compound & method & remark & result \\
\hline
amorphous Sb22Te49Se29 & r2SCAN with HSE06's shift & a learned potential made the glass & index of refraction at 1550 nm 4.428 \\
melt-quenched amorphous Sb$_{31}$Se$_{63}$S$_6$ & r²SCAN & a learned potential made the glass & dielectric constant κ (static) 22.8 \\
amorphous Ge21As9Se42Te28 & r²SCAN & a learned potential made the glass & dielectric constant κ (static) 12.0 \\
melt-quenched amorphous Ge$_8$Sb$_{39}$Te$_{53}$ & r2SCAN with HSE06's shift & a learned potential made the glass & index of refraction at 1550 nm 4.868 \\
melt-quenched amorphous As$_{37}$Se$_{63}$ & r2SCAN with HSE06's shift & a learned potential made the glass; this method failed a lab check: Tauc gap, between like materials & calculated Tauc gap 1.57 eV \\
amorphous In65Zn27Ga8 oxide & r2SCAN+rVV10 & a learned potential made the glass & ρ 6.507 g/cm³; elastic modulus (E) 105 GPa; ⟨CN_cation⟩ 5.18; average nearest-neighbor bond length 2.106 Å; energy of formation ΔE$_f$ -1.74 eV per atom \\
melt-quenched amorphous 71.8SnO$_2$·10.5In$_2$O$_3$·17.7SiO$_2$ & r2SCAN+rVV10 & a learned potential made the glass & ρ 5.877 g/cm³; elastic modulus (E) 103 GPa; ⟨CN_cation⟩ 5.47; average nearest-neighbor bond length 2.028 Å; energy of formation ΔE$_f$ -1.93 eV per atom \\
melt-quenched amorphous 40.5SiO$_2$·15.7B$_2$O$_3$·15Al$_2$O$_3$·28.8TiO$_2$ & r²SCAN & a learned potential made the glass & dielectric constant κ (static) 6.47 \\
melt-quenched amorphous B$_{55}$N$_{23}$H$_{22}$ (2.413 g/cm3) & r²SCAN & a learned potential made the glass & dielectric constant κ (static) 9.11 \\
amorphous Sb55Ge9Se28Te8 & r2SCAN with HSE06's shift & a learned potential made the glass & index of refraction at 1550 nm 4.862 \\
a-Co$_{59}$Ta$_{20}$B$_{21}$ & r²SCAN & a learned potential made the glass & ρ 11.07 g/cm³; average coordination number 11.9; average nearest-neighbor bond length 2.490 Å; energy of formation ΔE$_f$ -0.0735 eV per atom \\
melt-quenched amorphous 62.1HfO$_2$·24.2Al$_2$O$_3$·13.7SiO$_2$ & r²SCAN & a learned potential made the glass & dielectric constant κ (static) 13.6 \\
melt-quenched amorphous Si$_{0.78}$Al$_{0.22}$O$_{0.451}$N$_{0.959}$ & r2SCAN+rVV10 & a learned potential made the glass & ρ 2.929 g/cm³; elastic modulus (E) 202 GPa; ⟨CN_cation⟩ 4.05; average nearest-neighbor bond length 1.749 Å; energy of formation ΔE$_f$ -1.65 eV per atom \\
melt-quenched amorphous 53HfO$_2$·25TiO$_2$·22SrO & r2SCAN with HSE06's shift & a learned potential made the glass & calculated Tauc gap 4.44 eV; index of refraction at 633 nm 2.045 \\
amorphous Sb17In16Ge14Te53 & r2SCAN+rVV10 & a learned potential made the glass & ρ 5.791 g/cm³; elastic modulus (E) 24.6 GPa; average coordination number 3.00; average nearest-neighbor bond length 2.848 Å; energy of formation ΔE$_f$ -0.0885 eV per atom \\
melt-quenched amorphous Al$_{0.6}$Si$_{0.4}$O$_{1.3}$N$_{0.266}$ & r²SCAN & a learned potential made the glass & per-atom formation energy -2.665 eV per atom \\
melt-quenched amorphous 46.7SiO$_2$·42.2MgO·11.1Ta$_2$O$_5$ & HSE06 & a learned potential made the glass & calculated energy gap including band tails 5.33 eV \\
melt-quenched amorphous 82.1ZrO$_2$·12.6SiO$_2$·5.3Ta$_2$O$_5$ & r2SCAN+rVV10 & a learned potential made the glass & ρ 5.475 g/cm³; elastic modulus (E) 125 GPa; ⟨CN_cation⟩ 6.13; average nearest-neighbor bond length 2.081 Å; energy of formation ΔE$_f$ -3.49 eV per atom \\
amorphous Ge18Sb13Se51Te18 & r2SCAN with HSE06's shift & a learned potential made the glass & index of refraction at 1550 nm 2.975 \\
amorphous Hf78Al22 oxide & r2SCAN with HSE06's shift & a learned potential made the glass & calculated Tauc gap 5.49 eV; index of refraction at 633 nm 2.030 \\
melt-quenched amorphous 69.5In$_2$O$_3$·30.5HfO$_2$ & r2SCAN with HSE06's shift & a learned potential made the glass & index of refraction at 633 nm 2.090 \\
melt-quenched amorphous 71HfO$_2$·19.7TiO$_2$·9.3La$_2$O$_3$ & r2SCAN+rVV10 & a learned potential made the glass & ρ 7.845 g/cm³; elastic modulus (E) 128 GPa; ⟨CN_cation⟩ 6.33; average nearest-neighbor bond length 2.159 Å; energy of formation ΔE$_f$ -3.68 eV per atom \\
a-Co$_{75}$Fe$_{14}$Y$_{11}$ & r²SCAN & a learned potential made the glass & ρ 7.860 g/cm³; average coordination number 12.4; average nearest-neighbor bond length 2.636 Å; energy of formation ΔE$_f$ 0.0295 eV per atom \\
amorphous Ge29Se46S25 & r2SCAN with HSE06's shift & a learned potential made the glass; this method failed a lab check: Tauc gap, between like materials & calculated Tauc gap 1.82 eV \\